Li2NaSe9 [Imm2] by DFT-PBEsol => density of states within about 0.4 eV of the Fermi level 0.263 states/eV per atom
Lu2In [P63/mmc], on the lattice of Y2In by DFT-HSE06 => lowest optical phonon at the zone centre (negative if imaginary) 47.49 cm⁻¹
ZrPbF6 [Fm-3m] by DFT (LDA) => formation energy -3.42 eV per atom
Zn2Ni3W [P4/mmm] by DFT-HSE06 (remark: doubtful: it includes the strain energy of another functional's geometry) => formation energy -0.10 eV per atom
Mg5SrP4 [P-3m1] by DFT-r2SCAN => calculated band gap 1.60 eV
AuPdRuV [Pmmm] by WC (remark: doubtful: it includes the strain energy of another functional's geometry) => formation energy -0.02 eV per atom
PbHf [Cmcm] by DFT-PBEsol => calculated band gap 0.00 eV
TaZnAl2 [P4/mmm] by MS1 => volume 15.3 Å³ per atom
Li2AcInSe3S [Cm] by DFT-r2SCAN => mean distance from the In site to its 4 nearest neighbours 2.549 Å
Cd3MgS4 [P3m1], uniaxial strain ∥ [0001]: +1.5% by DFT-PBEsol => static dielectric constant 8.8
NiPd2Ta [P4/mmm], -3.6% (001) biaxial strain by DFT-PBEsol => volume 13.6 Å³ per atom
In7PAs6 [R3m], -1% uniaxial strain along [11-20] by DFT-r2SCAN => mean transverse strain 0.272 %